Computed values

- bare anatase TiO₂(101) slab, ordered monolayer of the phosphonic acid C11H25O3P (R-PO(OH)2 → RPO3H* + H*, R = undecyl, H* on a surface anion): BEEF-vdW on rev-vdW-DF2 geometries (remark: this kind of calculation missed its lab check; at one density or more, protons moved, so the layer isn't quite the equation's product) optimal packing density among 2.58, 3.45 and 5.17 (lowest energy per molecule) 2.58 molecules/nm²
- amorphous GaZnO_x (Ga/Zn = 1/2), Zn atom (neighbours O at 1.85, 1.94 and 2.09 Å; H at 1.83 Å; nearest metal Zn at 2.69 Å; 1.83 Å from the defect) at an O vacancy holding two H (charge +2; as one H on metal and a hydroxyl; the missing O was bonded to 1 Ga and 3 Zn; nearest metals Ga at 1.9 Å, Zn at 1.9 Å, Zn at 2.1 Å, Zn at 2.8 Å and Zn at 3.3 Å): HSE06 ΔSCF on r²SCAN geometries (remark: not checked against measurements; a learned potential made the glass; without the cell's charged background, about 0.2 eV higher per unit of positive charge) Zn 2p core-level shift (CLS) from the mean Zn binding energy in the pristine film 0.51 eV
- amorphous In-Ga-Zn oxide (In:Ga:Zn = 5:1:3), In atom (neighbours O at 2.00, 2.15, 2.19, 2.20 and 2.26 Å; nearest metal Zn at 2.92 Å; 2.2 Å from the defect) at an O vacancy (charge +1; the missing O was bonded to 3 In and 1 Zn; nearest metals Zn at 1.8 Å, In at 2.2 Å, In at 2.3 Å, In at 2.5 Å and In at 3.6 Å): DFT-r2SCAN (remark: not checked against measurements; a learned potential made the glass; it may ionize in a larger cell; this method's Ga and In couplings were 30 to 70% too small in two measured radicals; the isotropic part lacks core polarization; this form is never the stable one in HSE06) ¹¹⁵In isotropic hyperfine coupling constant 572 MHz, principal ¹¹⁵In hyperfine coupling constant of least magnitude 537 MHz, second-strongest principal hyperfine coupling to the indium-115 nucleus 542 MHz, largest-magnitude principal value of the ¹¹⁵In hyperfine tensor 638 MHz
- bare TiN(100), reaction [C4H9S]* + Ru(EtCp)2 → EtCp* + [C4H9S]Ru(EtCp) (Ru(EtCp)2 = bis(ethylcyclopentadienyl)ruthenium) at a full inhibitor layer of butanethiol (bound by BuSH → C4H9S* + ½ H2; 5.6 per nm²), less one molecule per cell,, 1.78 nm² cell, gas at 10 Pa: transition-state theory on r²SCAN+rVV10 (remark: not checked against measurements; from a constrained structure, not a true saddle; the reference layer relaxed to a lower form; with estimated vibrations) log10 of the forward prefactor in s⁻¹ at 250 °C, with the adsorbed state as the initial state 13.5, base-10 logarithm of the unimolecular rate constant from the adsorbed state in s⁻¹ at 250 °C -31.8
- Si(100)-2×1 with the dangling bond of every dimer atom saturated by one H, etch step (*O)2(*SiH)SiF + HF(g) + H2O(g) → (*O)(*SiH)SiF2 + *OH + H2O(g) (HF breaking the Si-O back bond, with H2O as the proton's relay; O inserted in two of its back bonds), 1.18 nm² slab model: HSE06-D3(BJ)//r²SCAN+rVV10 (remark: not checked against measurements) E(slab with both reactants co-adsorbed) − E(slab) − ΣE(isolated molecules) -0.80 eV, ΔE (separated reactants → separated products) -0.43 eV, reaction energy before product desorption (relative to isolated reactants) -0.72 eV, desorption energy E_des of the volatile product 0.29 eV
- dissociative electron ionisation of an isolated YOF molecule into YF⁺, atomic oxygen and 2 outgoing electrons: r²SCAN-D4//ωB97X-D3(BJ) (remark: not checked against measurements) thermochemical threshold E_th(0 K) 12.90 eV
- the gas-phase dissociative electron attachment e⁻ + RuMeF2 → RuMeF⁻ + F: PBE0-D3(BJ)//ωB97X-D3(BJ) (remark: not checked against measurements; a structure keeps a stray imaginary mode) thermochemical threshold E_th(0 K) 3.00 eV
- aqueous cleavage of the Zn-O bond of Zn(OH)(H2O)2-OIn(OH)2(H2O) (a cluster model of an oxide of In, Ga, Zn or Sn, such as IGZO or ITO) by oxalic acid, explicit solvation by 3 extra H2O, etchant conc. 1 M, alternate mechanism to the lowest found, via initial addition of the new ligand to the metal: ωB97M-V/C-PCM//B3LYP-D4 (remark: this method missed its lab check; the vibrations don't confirm a saddle; the metal has fewer neighbors than in many solids, so may react far more easily than its film; the metal may hold too few waters; ωB97M-V's barriers on metals are below measured ones; forms with a further bridge, which can be much lower, were left out) Gibbs free energy barrier at 25 °C (largest rise from the reactants or any preceding minimum) 60.6 kJ mol⁻¹
- interstitial B at the Σ3 (112)[1-10] symmetric tilt grain boundary in L12 Al3Sc, one segregated atom for every 1.64 nm² of boundary: RPBE (remark: not checked against measurements; the cut leaves faces that lie above the crystal's plain ones) Rice-Wang change in work of separation per solute atom, solute at its most stable site on either fracture surface (negative if embrittling) -0.45 eV
- O interstitial at the asymmetric Σ33 (2̄ 1̄3 5)/(3̄ 3̄ 2) grain boundary in bcc Mo (misorientation angle 33.6°), site ranked 76 of 90 by stability with a machine-learned interatomic potential (1 = most stable), 0.72 solute atoms/nm²: r²SCAN + Landauer transport (remark: this method missed its lab check on pure metals' clean boundaries) segregation-induced change in GB specific resistance 0.088 fΩ m², specific resistance (resistance × area) 0.927 fΩ m², mean electron reflectance with the (2̄ 1̄3 5) grain as the incident side 53.3 %, mean electron reflectance with the (3̄ 3̄ 2) grain as the incident side 52.6 %, ballistic Landauer conductance per unit area 0.5713 ×10¹⁵ S/m²
- gaseous MoMe, name: methylmolybdenum: binary-encounter-Bethe (BEB) theory on Hartree-Fock orbitals with an ωB97M-V threshold (remark: not checked against measurements; Hartree-Fock's electronic state may differ from DFT's) total electron impact ionisation cross-section at 8 eV 0.174 Å², total electron impact ionisation cross-section at 10 eV 0.646 Å², total electron impact ionisation cross-section at 12 eV 1.64 Å², total electron impact ionisation cross-section at 15 eV 3.08 Å², total electron impact ionisation cross-section at 20 eV 5.26 Å², total electron impact ionisation cross-section at 30 eV 7.72 Å²
- Lu2MgGe2 (P4/mbm), r2SCAN structure: r²SCAN + Boltzmann transport with a constant relaxation time (remark: this method missed its lab check on Hall coefficients for a constant mean free path) ordinary R_H at 295 K (H ∥ a, low-field limit, negative if electron-like) -1.60 ×10⁻¹⁰ m³/C, ordinary Hall coefficient R_0 in the low-field limit (T = 295 K, H ∥ c, negative for electrons) 14.6 ×10⁻¹⁰ m³/C, orientation-averaged normal Hall coefficient at 295 K (low field, negative for n-type conduction) 3.79 ×10⁻¹⁰ m³/C
- unsupported (001) thin film of β-phase (C2/m) Ga₂O₃ with a thickness of 3 cation layers, orientation given in the axes of a 12.2 × 3.0 × 5.8 Å cell, both faces clean: r²SCAN+rVV10 (remark: this method missed its lab check; it may have no barrier to the lower form; only metastable) percent change in the distance between cation planes 1 and 2 with respect to the bulk (counting from the side with the higher vacuum level) 1.2 %, percent change in the distance between cation planes 2 and 3 with respect to the bulk (counting from the side with the higher vacuum level) -0.8 %
- amorphous Si3N4 with 4.3 NH2 and 4.3 NH per nm², carrying the product of N-H* + Ru(EtCp)(dmpd) → N-Ru(EtCp)* + Hdmpd, reaction Ru(EtCp)* + H2 → RuH* + EtCpH, slab cell with a surface area of 1.16 nm²: r²SCAN+rVV10 (remark: its edge-sharing tetrahedra may be unusually reactive; one patch of a glass that a learned potential made; the precursor's own reaction is doubtful; the reference surface relaxed to a lower form; the slab has a lower form; the surface rearranged as it relaxed) r(Ru–H) for the bond formed, product structure 1.55 Å
- hydrogenation of the surface acac ligand to Hacac* by H₂O*, leaving OH*, on Ru(0001), Hacac: acetylacetone (enol), acac: acetylacetonate: rev-vdW-DF2 O-H separation at the saddle point for the dissociating bond 1.17 Å, length of the forming O-H bond in the transition state 1.26 Å, TS imaginary mode frequency with a frozen slab (absolute value) 477 cm^-1, net adsorbate charge at the transition state from Bader analysis -1.04 e, zero-point vibrational energy correction to the forward reaction barrier -0.10 eV
- reaction Ni(CO)4* → Ni(CO)3* + CO* on Al/Ni-terminated NiAl(110) precovered with 6.4 CO per nm², lateral cell area: 0.94 nm²: optB88-vdW//rev-vdW-DF2 (remark: the same calculation in rev-vdW-DF2 missed its lab check on clean surfaces' barriers) activation energy from the adsorbed reactant 0.47 eV
- Nb1 S2 Sn1 (P6₃/mmc), r2SCAN-relaxed structure: r²SCAN with spin–orbit coupling product of bulk resistivity and electron mean free path for current along a, with constant mean free path 17.7 ×10⁻¹⁶ Ω m², (ρ₀λ)_c, constant mean free path 73.3 ×10⁻¹⁶ Ω m², ρλ product (constant mean free path, from the direction-averaged conductivity) 23.7 ×10⁻¹⁶ Ω m²
- gaseous RuClBr3⁻, quartet, anion of: tribromochlororuthenium: ωB97X-D3(BJ) (remark: a ground state's spin is unsure) d(Ru–Cl) 2.273 Å, ruthenium–bromine distance (centre to ligand) 2.421 Å, smallest Br–Ru–Br bond angle 91 degrees, maximum Br–Ru–Br valence angle 162 degrees, minimum bond angle θ(Br–Ru–Cl) 91 degrees, θ_max(Br–Ru–Cl) 164 degrees
- clean (111) facet of Cu, reaction Hf(NMe2)4 → C8H23HfN4* + H* (by C-H scission; Hf(NMe2)4 = tetrakis(dimethylamido)hafnium) at a full inhibitor layer of 2,2,6,6-tetramethyl-3,5-heptanedione (enol) (bound by Hthd → C11H19O2* + ½ H2; 1.3 per nm²), less one molecule per cell,, cell footprint 1.48 nm², gas pressure set to 10 Pa: transition-state theory on optB88-vdW//r²SCAN+rVV10 (remark: not checked against measurements; assumes that the H is carried off; with estimated vibrations) log10 of net reaction events per site per second at 150 °C, disregarding competing reactions 1.6, log10 of net reaction events per site per second at 250 °C, disregarding competing reactions 1.6, log10 of net reaction events per site per second at 350 °C, disregarding competing reactions 0.5
- gas-phase dissociative electron attachment e⁻ + Si(NMe2)(OMe)2 → Si(NMe2)(OMe) + OCH3⁻: r²SCAN-D4//ωB97X-D3(BJ) (remark: not checked against measurements) thermochemical threshold E_th(0 K) 1.41 eV
- InGaZnO₄ quenched into the amorphous state at 3 K ps⁻¹, Ga atom (bonded to 4 O; 2.66 Å from the defect) at an O vacancy holding two H (charge 0; as two H on metals; the missing O was bonded to 2 In and 1 Zn; nearest metals In at 2.0 Å, In at 2.1 Å, Zn at 2.2 Å, Ga at 2.9 Å and Zn at 3.3 Å): HSE06 on r²SCAN geometries (remark: such values missed their lab check; a learned potential made the glass) ⁷¹Ga QCC (C_Q) 21.7 MHz
- isolated Rh adatom at an Cu-alloyed B-type step edge on Rh(111) (Cu in alternate edge sites): DFT-PBEsol (remark: the same calculation in r2SCAN+rVV10 missed its lab check on metal adatoms; the added element's arrangement is assumed; one such structure, met by chance) ΔE_ads relative to the free atom, after incorporation into or rearrangement of the surface -6.498 eV
- the reaction Al(N(CH3)2)3* + Ti(CH3)Cl3* → Al(N(CH3)2)3Cl* + Ti(CH3)Cl2* on Al-terminated γ-TiAl(110): optB88-vdW//rev-vdW-DF2 (remark: this method puts whole depositions too far uphill) ΔE_r (each adsorbed species calculated separately) 0.28 eV
- gas-phase reaction SiH3F → SiH3 + F: ωB97M(2)//PBE0-D3(BJ) bond dissociation enthalpy at 298 K 624.8 kJ mol⁻¹
- alpha-Al2O3 (R-3c), N on O's site, charge +2, spin 1/2, about C1 symmetry, nucleus: Al with 5 O at 1.75 to 2.08 Å and 1 N at 2.06 Å, 2.06 Å from the atom with the most spin: DFT-HSE06 (remark: the isotropic part lacks core polarization) ²⁷Al principal hyperfine constant A_ii (smallest in magnitude) -8.14 MHz, aluminum-27 A-tensor principal value ranked second by magnitude -13.2 MHz, largest-magnitude principal component of A(²⁷Al) -13.7 MHz
- dissociative (e,2e) reaction of gas-phase MgBr₂ leading to neutral MgBr and the Br⁺ ion: B2GP-PLYP-D3(BJ)//ωB97X-D3(BJ) (remark: not checked against measurements) thermochemical threshold E_th(0 K) 15.70 eV
- orthorhombic Hf0.5Zr0.5O2 between TiN(111) electrodes, O atom (bonded to 2 Ti at 2.12 to 2.32 Å and 2 Zr at 2.13 to 2.17 Å; 2.9 Å from the defect's centre; 1.6 Å into the orthorhombic Hf0.5Zr0.5O2 from the electrode's outer plane that the polarization points towards) at Al on Ti's site (in the electrode's outer plane that the polarization points towards) in a stack: LAK ΔSCF on r²SCAN geometries (remark: atoms' shifts narrowly missed their lab check; one small model of the interface; includes a wider rearrangement of the stack; atoms move off their sites; the stack's own moments are left out; the shift's zero is unsure by a few tenths of an eV) core-level O 1s binding-energy shift (relative to the mean line 3 to 5.5 Å from the metal in the orthorhombic Hf0.5Zr0.5O2 without the defect) -0.61 eV
- gaseous AlFI2, 10 Pa in N₂ carrier gas at 100 Pa: unimolecular rate theory on ωB97M(2)//PBE0-D3(BJ) (remark: the same calculation in ωB97M-V missed its lab check on main-group rates) lg(k_upper / s⁻¹) at 100 °C, one-step unimolecular decomposition, sum over channels -32.2, lg(k_upper / s⁻¹) at 200 °C, one-step unimolecular decomposition, sum over channels -22.8, lg(k_upper / s⁻¹) at 300 °C, one-step unimolecular decomposition, sum over channels -16.8, lg(k_upper / s⁻¹) at 400 °C, one-step unimolecular decomposition, sum over channels -12.6
- wurtzite-type GaN with lutetium substituted on 16.7% of the cation sites, (0001) film with ε_xx = ε_yy = +3% in the film plane, one Ga₄₀Lu₈N₄₈ SQS supercell, all dipoles reversed together via the layered hexagonal structure: DFT-r2SCAN (remark: not checked against measurements) ferroelectric switching energy barrier 321.5 meV per formula unit, ΔE between final and initial polarization states, E_final − E_initial, with dopants kept on their original sites 0.1 meV per formula unit, spontaneous polarization P_s (half the switched charge along c) 110.0 μC/cm2
- low-k organosilicate glass (SiCOH) with a 1:3 CH3:Si ratio (Si₃₀C₁₀O₅₅H₃₀ supercell), one CO2 molecule, lowest-energy solute site in one amorphous cell, centred 3 Å from the nearest atom of the solute-free host, minimum solute–host separation r(O–H) = 2.72 Å: r²SCAN+rVV10 (remark: not checked against measurements; the glass is a bond-switching model) solution energy (relative to the free gas, negative if bound) -0.41 eV, zero-point energy correction to the solution energy 0.02 eV
- N_i at the (110) twin boundary in NiSi (MnP structure), solute coverage of 2.94 nm⁻²: LAK + Landauer transport (remark: the same calculation in r2SCAN missed its lab check on pure metals' clean boundaries) segregation-induced change in GB specific resistance 0.81 fΩ m², specific resistance (resistance × area) 2.00 fΩ m², average probability of electron reflection 54.5 %, ballistic Landauer conductance per unit area 0.2727 ×10¹⁵ S/m²
- Lu2AlSi2 (Immm), r2SCAN structure, axes a < b < c: r²SCAN with spin–orbit coupling product of bulk resistivity and electron mean free path for current along a, with constant mean free path 17.3 ×10⁻¹⁶ Ω m², (ρ₀λ)_b, constant mean free path 9.70 ×10⁻¹⁶ Ω m², (ρ₀λ)_c, constant mean free path 25.8 ×10⁻¹⁶ Ω m², ρλ product (constant mean free path, from the direction-averaged conductivity) 15.0 ×10⁻¹⁶ Ω m²